Calculated properties

Compound	System	Theory	Remark	Result
free-standing (111) slab of monoclinic (P21/c) HfO$_2$ with 5 cation layers	2 substitutional (NH)_O per 49 Å² of each surface	r²SCAN on r²SCAN+rVV10 geometries	not checked against measurements	surface formation energy (mean of both faces, relative to the crystal and free NH3 and H2O at 0 K) 2.13 J/m^2; energy with respect to the bulk monoclinic (P21/c) phase and isolated NH$_3$ and H$_2$O molecules at 0 K 647.0 meV per cation; reaction energy relative to the bare film per O replaced by NH, with NH$_3$ consumed and H$_2$O released (negative if favorable) 0.980 eV
freestanding Hf$_{0.5}$Zr$_{0.5}$O$_2$ membrane with (100) faces and 6 cation layers, derived from the polar oIII polymorph (Pca2_1)	polar axis along c, alternating Hf and Zr planes, 1 HF adsorbed per 26 Å² surface cell on each side	LDA on r²SCAN+rVV10 geometries	not checked against measurements	surface formation energy (mean of both faces, relative to the crystal and free HF at 0 K) 0.07 J/m^2; total energy referenced to the bulk monoclinic (P21/c) crystal and isolated HF molecules at T = 0 K 62.0 meV per cation; energy of the parent bulk crystal relative to the bulk monoclinic (P21/c) phase 43.3 meV per cation; E$_{ads}$ per HF on the clean slab (negative if exothermic) -2.788 eV
a free-standing (010) film of 6 cation layers cut from monoclinic (P21/c) ZrO2	with 4 H2O taken up on each face per 27 Å² cell	HSE06 on r²SCAN+rVV10 geometries	the same calculation in r2SCAN+rVV10 missed its lab check	surface formation energy (mean of both faces, relative to the crystal and free H2O at 0 K) -0.72 J/m^2; E$_{ads}$ per H$_2$O on the clean slab (negative if exothermic) -0.844 eV